Calculated properties

Calculations on a (0 1 0)-oriented surface of TaNiGe [Pnma, orthorhombic] (5.6 Å film) with DFT (r2SCAN) yield a mean distance to the nearest neighbour of 2.415 Å, a distance between the film's outermost nuclei of 4.383 Å and a shortest distance between two atoms of 2.320 Å.
With DFT (r2SCAN), we obtain for a (1 1 0)-oriented surface of MgYNiCu [F-43m, cubic] (4.6 Å film) a mean distance to the nearest neighbour of 2.558 Å, a distance between the film's outermost nuclei of 2.850 Å and a shortest distance between two atoms of 2.503 Å.
Calculations on a (1 0 0)-oriented surface of UAsTe [P4/nmm, tetragonal] (10.2 Å film) with DFT-PBEsol yield a mean distance to the nearest neighbour of 2.897 Å, a distance between the film's outermost nuclei of 8.431 Å and a shortest distance between two atoms of 2.732 Å.
With hybrid DFT (HSE06), we obtain for a (0 1 0)-oriented surface of Ag2CdSiSSe3 [Cm, monoclinic] (12.2 Å film) a mean distance to the nearest neighbour of 2.358 Å, a distance between the film's outermost nuclei of 12.17 Å and a shortest distance between two atoms of 2.150 Å.
With r²SCAN+D3(BJ), we obtain for a two-dimensional crystal of HfTaSSe3 [Pm, monoclinic] (1 layer) a mean distance to the nearest neighbour of 2.547 Å, a height between the outermost atoms of 3.233 Å, a lattice constant a of 3.575 Å and a lattice constant b of 6.217 Å.
Calculations on the (11-20) surface of SrInAlGe2 [P3m1] (6.5 Å film) with DFT (r2SCAN) yield a mean distance to the nearest neighbour of 2.712 Å, a distance between the film's outermost nuclei of 5.120 Å and a shortest distance between two atoms of 2.527 Å.
With DFT (r2SCAN), we obtain for the (110) surface of Pd4P [I41/a] (7.2 Å film) a mean distance to the nearest neighbour of 2.310 Å, a distance between the film's outermost nuclei of 5.942 Å and a shortest distance between two atoms of 2.276 Å.
With DFT (r2SCAN), we obtain for the (10-10) surface of Ta2Fe3Co [P63/mmc] (4.1 Å film) a mean distance to the nearest neighbour of 2.484 Å, a distance between the film's outermost nuclei of 2.933 Å and a shortest distance between two atoms of 2.360 Å.
With DFT (r2SCAN), we obtain for a (10-11)-oriented surface of La2Pd6In [P-3m1, trigonal] (3.9 Å film) a mean distance to the nearest neighbour of 2.738 Å, a distance between the film's outermost nuclei of 2.973 Å and a shortest distance between two atoms of 2.692 Å.
With DFT-PBEsol, we obtain for a (100) film of Co3PtPd2 (about 11 Å thick (on the ordered crystal's own axes), with Cu for the outermost Pd) a mean distance to the nearest neighbour of 2.450 Å, a height between the outermost atoms of 8.961 Å and a distance from a replaced site to the nearest atom of the rest of the film of 2.414 Å.
With DFT (r2SCAN), we obtain for a (11-20)-oriented surface of PdNiAuIn2 [P3m1, trigonal] (8.7 Å film) a mean distance to the nearest neighbour of 2.636 Å, a distance between the film's outermost nuclei of 6.957 Å and a shortest distance between two atoms of 2.538 Å.
Calculations on the (010) surface of Sc2HfPd3Ge3 [Amm2] (5.8 Å film) with DFT (r2SCAN) yield a mean distance to the nearest neighbour of 2.619 Å, a distance between the film's outermost nuclei of 4.516 Å and a shortest distance between two atoms of 2.527 Å.